{"formula": "GaN (gallium nitride)", "case": "defect pair of a cadmium substitutional on gallium and a manganese substitutional on gallium, charge +1, spin 1, about Cs symmetry, nucleus: Ga with 4 N at 1.92 to 2.02 Å, 3.19 Å from the atom with the most spin, mean of 2 alike", "xc": "HSE06 hybrid DFT", "⁶⁹Ga nuclear quadrupole coupling eQV_zz/h [MHz]": 23.6, "EFG asymmetry parameter η": 0.20, "∫(ρ↑ − ρ↓) dV over the atom's Voronoi cell [electrons]": 0.008, "s-orbital spin population in the atom's PAW sphere [electrons]": 0.003, "p-orbital spin population in the atom's PAW sphere [electrons]": 0.006}